Calculated properties

Crystal  Space group  Case  Functional  Remark  Result
tetragonal Co$_{2}$Fe  P4/mmm  -  DFT (r2SCAN)  -  near-Fermi-level density of states (DOS, window half-width ≈ 0.4 eV) 0.648 states/eV per atom; electron spin polarization in an energy window around E$_{F}$ -59.04 %; largest single-site spin moment (m$_{max}$) 3.019 μ_B
Co3Ag  P-6m2  Zn substituting for Ag, 1 in 9  DFT (r2SCAN)  doubtful: the cells may differ in a second way, such as a distortion that only some of them made, so their differences needn't come from the stated change  near-Fermi-level density of states (DOS, window half-width ≈ 0.4 eV) 0.753 states/eV per atom; total spin moment per cell 50.1 μ_B; largest single-site spin moment (m$_{max}$) 2.048 μ_B